Computed values

formula & case & theory & remark & result \\
\hline
gas-phase reaction CH3NCHC(CH2)OH → CH2CCHNCH2 + H2O & - & transition-state theory on r2SCAN-D4//PBE0-D3(BJ) with Lindemann falloff & the same calculation in ωB97M-V missed its lab check on main-group rates & log10 of the rate constant in s⁻¹ at 300 °C in 100 Pa of N$_2$ -16.3 \\
outward diffusion of O at the Al/Sc-terminated Al3Sc(111) surface & the most weakly bound atom of an adsorbed layer of 10.3 O atoms/nm² (9 per cell), with the others left on the surface, from its most stable site up to 2.15 Å deep to that on the surface & r2SCAN+rVV10 + harmonic transition-state theory on rescaled rev-vdW-DF2 geometries and vibrations & not checked against measurements; the layer reconstructs the surface, and other reconstructions may be lower & decadic logarithm of the 200 °C rate coefficient in s⁻¹ -8.7; decadic logarithm of the 300 °C rate coefficient in s⁻¹ -4.9; decadic logarithm of the 400 °C rate coefficient in s⁻¹ -2.2 \\